DFT results

crystal; system; method; remark; energetically favored charge state [e]
interstitial Sc solute atom in organically modified silicate glass (SiCOH) with two methyl groups to every three Si; Fermi level at mid-gap; DFT (r2SCAN); "not checked against measurements; the glass is a bond-switching model; a higher charge may be more stable"; 1